* Mo(PhMe)2 adsorbed on Mo(110) precovered with 1.1 PhMe per nm², 1.75 nm² cell: rev-vdW-DF2 shortest bond from adsorbate C to surface Mo 2.24 Å, longest Mo-C bond length within the adsorbate 2.50 Å, longest C-C bond length within the adsorbate 1.50 Å